DFT results

r²SCAN run on Pd₅Ca (#65) finished: net magnetic moment μ = 0.0 Bohr magnetons per atom
r²SCAN run on Tb2ThAl6 (P6/mmm) (remark: 4f moments left out) finished: net magnetic moment μ = 0.0 Bohr magnetons per atom
r²SCAN run on Pt₂LuBa (#31) finished: net magnetic moment μ = 0.0 Bohr magnetons per atom
optB86b-vdW run on TlGeCl₂F (#11) finished: net magnetic moment μ = 0.0 Bohr magnetons per atom
r²SCAN run on SrZn2Si2O7 (Cmcm) finished: net magnetic moment μ = 0.0 Bohr magnetons per atom
r²SCAN run on Ir4In3GeB2 (C2) finished: net magnetic moment μ = 0.0 Bohr magnetons per atom
r²SCAN run on MgHg2 (I4/mmm) finished: net magnetic moment μ = 0.0 Bohr magnetons per atom
r²SCAN+rVV10 run on Ta₄N₅ (#87) finished: net magnetic moment μ = 0.0 Bohr magnetons per atom
r²SCAN run on CeTh2O6 (P-3m1) finished: net magnetic moment μ = 0.0 Bohr magnetons per atom
r²SCAN run on CsCl-type CsH (Pm-3m) finished: net magnetic moment μ = 0.0 Bohr magnetons per atom
r²SCAN run on YAlO3 (Cmcm) finished: net magnetic moment μ = 0.0 Bohr magnetons per atom
r²SCAN+rVV10 run on HfBaN₂ (#129) finished: net magnetic moment μ = 0.0 Bohr magnetons per atom
r²SCAN run on Mg2Ni6B (Fm-3m) finished: net magnetic moment μ = 0.1 Bohr magnetons per atom
r²SCAN+rVV10 run on Nb₂SiTe₂ (#139) finished: net magnetic moment μ = 0.0 Bohr magnetons per atom
r²SCAN run on Cu₂NiDy₂Ge₅ (#99) (remark: 4f moments left out) finished: net magnetic moment μ = 0.0 Bohr magnetons per atom
r²SCAN run on TiPt8 (I4/mmm) finished: net magnetic moment μ = 0.0 Bohr magnetons per atom